Calculated properties

Calculations on the reaction CH3N(CH2)CH2* → CH3N(CH)CH2* + H* on Al-terminated Ni2Al3(10-11) with RPBE//rev-vdW-DF2 yield an activation barrier from the adsorbed reactant of 1.09 eV.
With RPBE//rev-vdW-DF2, we obtain for Al(C₂H₅)Cl₂(a) → Al(C₂H₅)Cl(a) + Cl(a) on the Al-terminated (100) face of NiAl an activation barrier from the adsorbed reactant of 0.21 eV and an energy of the transition state relative to the gas-phase reactant of -1.48 eV.
Calculations on decomposition of adsorbed Rh(CH₂CHCH₂)(CO)₂ to adsorbed Rh(CO)₂ and adsorbed CH₂CHCH₂ on Rh(211) with 11.2 preadsorbed H atoms per nm² (1.07 nm² surface supercell) with r2SCAN+rVV10//rev-vdW-DF2 (remark: the same calculation in rev-vdW-DF2 missed its lab check on clean surfaces' barriers; the slab's lower magnetic state isn't used) yield an activation barrier from the adsorbed reactant of 0.54 eV and an energy of the transition state relative to the gas-phase reactant of -3.41 eV.
Calculations on the reaction Ru(cymene)(tmm)* → Ru(CH2C(CH)CH2)(cymene)* + H* on Ru(0001) precovered with 7.5 CO per nm² (1.59 nm² cell, cymene: p-cymene, tmm: trimethylenemethane) with rev-vdW-DF2 (remark: this method missed its lab check on clean surfaces' barriers; a lower path may have been missed) yield an activation barrier from the adsorbed reactant of 0.32 eV.
With rev-vdW-DF2, we obtain for the dissociation of adsorbed Mo(C₆H₆)₂ to adsorbed Mo(C₆H₆) and C₆H₆ on the Mo(110) surface with CO preadsorbed at a coverage of 9.1 nm⁻² (1.75 nm² surface supercell) (remark: this method missed its lab check on clean surfaces' barriers; the program warned about an electronic state; the barrier may be too high, as the path starts above the reactants' lowest state; the path may rise further; only an estimate, as no saddle converged) an activation barrier from the adsorbed reactant of 0.90 eV.
With RPBE//rev-vdW-DF2, we obtain for the reaction SiH3CH3* → CH3* + SiH3* on Ni/Si-terminated NiSi(111) precovered with 1.3 iPr-amd per nm² (1.54 nm² cell, iPr-amd: N,N'-diisopropylacetamidinate) (remark: an adsorbed state may be short-lived; only an estimate, as no saddle converged; the reactant is unbound in this method, so this means little) an activation barrier from the adsorbed reactant of 1.64 eV.
With rev-vdW-DF2, we obtain for the elementary step CH₃CH₂I* → CH₃CHI* + H* on EtCp-covered Ir(111) (1.9 EtCp nm⁻²) (1.61 nm² surface supercell) (remark: this method missed its lab check on clean surfaces' barriers; a reactant or product has no intact minimum) an activation barrier from the adsorbed reactant of 1.03 eV.
With RPBE//rev-vdW-DF2, we obtain for CH₃O* dissociation to HCHO* + H* on the Ti₅Si₃(0001) surface exposing both Si and Ti (remark: the program warned about an electronic state) an activation barrier from the adsorbed reactant of 1.04 eV.
Calculations on the reaction Mo((CH3)3CN)2(N(CH3)2)2* → Mo((CH3)3CN)(N(CH3)2)2* + (CH3)3CN* on Si-terminated tetragonal MoSi2(112) precovered with 19.4 Mo per nm² (1.65 nm² surface supercell) with rev-vdW-DF2 (remark: this method missed its lab check on clean surfaces' barriers; an adsorbed state may be short-lived; only an estimate, as no saddle converged) yield an activation barrier from the adsorbed reactant of 0.31 eV.
With rev-vdW-DF2, we obtain for the elementary step Ni(CH₂CHCH₂)₂(ads) → Ni(CH₂CHCH₂)(CH₂CCH₂)(ads) + H(ads) on SiCl-precovered (8.6 nm⁻²) δ-Ni₂Si(100) with Ni termination, indexed in the b < a < c setting (1.05 nm² surface supercell) (remark: this method missed its lab check on clean surfaces' barriers; the layer has a lower arrangement that the search missed; the surface itself rearranges; the layer rearranges into a higher form than its reference, and a lower one may exist; the barrier may be too low, as DFT didn't follow the whole path) an activation barrier from the adsorbed reactant of 4.65 eV and an energy of the transition state relative to the gas-phase reactant of 4.17 eV.
With r2SCAN+rVV10//rev-vdW-DF2, we obtain for the reaction NiCp2* → Ni(Cp)* + (Cp)* on Ni(111) (remark: the same calculation in rev-vdW-DF2 missed its lab check; the path may rise further; only an estimate, as no saddle converged) an activation barrier from the adsorbed reactant of 0.47 eV and an energy of the transition state relative to the gas-phase reactant of -1.17 eV.
Calculations on the reaction AlH(hfac)* → Al(hfac)* + H* on Al/Cu-terminated θ-CuAl2(101) (hfac: hexafluoroacetylacetonate) with optB88-vdW//rev-vdW-DF2 (remark: the same calculation in rev-vdW-DF2 missed its lab check) yield an activation barrier from the adsorbed reactant of 0.81 eV.